Simulation summary

| Crystal | Symmetry | Case | Functional | Remark | Work function φ [eV] | experimental value |
|---|---|---|---|---|---|---|
| intermetallic NbW₂Mo(0 1 0) surface | Imm2 | 9.1-Å-thick slab | DFT (PBEsol) | - | 4.7 | - |
| δ′-NbN(101̄0) surface | - | 5.1-Å-thick slab | r2SCAN meta-GGA | - | 3.6 | NbN (phase not stated): work function = 3.92 eV |
| TaNbCN | Pmm2 | (100) surface, 7.8 Å film | DFT (PBEsol) | - | 3.9 | - |
| Fe2Co | - | (010) film, about 8 Å thick ({110} on the underlying cubic axes), with Mn for the outermost Fe | DFT (PBEsol) | - | 4.9 | - |
| WPSb | Cmc21 | (010) surface, 12.1 Å film | r2SCAN+rVV10 | - | 4.8 | - |
| MoPt2-type Ni₂V(0 1 0) surface | - | 3.5-Å-thick slab | DFT (PBEsol) | - | 4.7 | - |
| MoSi₂C₃(0 1 0) surface | Imm2 | 19.3-Å-thick slab | DFT-LDA | - | 5.5 | - |
| Fe | - | slab model of the (001) surface, about 7 Å thick, with manganese in place of the outermost iron | RPBE | - | 3.6 | - |
| ordered PtGe₀.₅Si₀.₅(1 0 0) surface | Pmn2₁ | 7.3-Å-thick slab | DFT (PBE) | - | 4.7 | - |
| ordered PbS₀.₅Se₀.₅(112̄0) surface | R3̄m | 6.5-Å-thick slab | DFT (PBE) | - | 4.3 | - |
| Ba₂N (barium nitride) | R3̄m | (101̄1) slab, 10.1-Å-thick slab | DFT (PBEsol) | - | 2.1 | - |
| MoCrCN(112̄0) surface | P3m1 | 5.6-Å-thick slab | DFT (PBE) | doubtful | 4.2 | - |
| Co | - | slab model of the (0001) surface, thickness: approx. 8 Å | DFT (PBE) | - | 5.0 | - |
| LiMnAs | P4/nmm | (100) surface, 3.8 Å film | DFT (PBEsol) | not the ground state | 3.4 | - |
| Ag | - | (0001) film, about 7 Å thick, with Cu for the outermost Ag | r2SCAN+SOC | - | 4.5 | - |
| ε-FeSi-type NiSi(0 0 1) surface | - | 6.7-Å-thick slab | DFT (PBE) | - | 4.7 | NiSi (Pnma): work function = 4.82 eV |
| intermetallic SrCd(1 1 0) surface | Pm3̄m | 14.0-Å-thick slab | r2SCAN meta-GGA | - | 2.9 | - |
| VTaC₂ (vanadium tantalum carbide) | R3̄m | (101̄0) slab, 3.6-Å-thick slab | DFT-LDA | - | 4.4 | - |
| GeSb₂Te₄ | - | Mg substitutional on Sb (site 1 of 2) in a sheet, 1 of 8 replaced | r2SCAN meta-GGA | doubtful | 4.9 | - |
| Hf₃Sb₂S₃(101̄0) surface | P6̄2m | 18.7-Å-thick slab | DFT (PBEsol) | - | 4.4 | - |
| WGeSi(1 0 0) surface | Ibam | 8.0-Å-thick slab | DFT (PBEsol) | - | 4.5 | - |
| intermetallic NbW₂(0 1 0) surface | Fmmm | 4.5-Å-thick slab | DFT (PBE) | - | 4.5 | - |
| Ir₂P (iridium phosphide) | Fm3̄m | (1 1 1) slab, 9.7-Å-thick slab | RPBE | - | 4.2 | - |
| ordered PdSi₀.₅Ge₀.₅(0 1 0) surface | Pmc2₁ | 18.5-Å-thick slab | r2SCAN meta-GGA | - | 4.3 | - |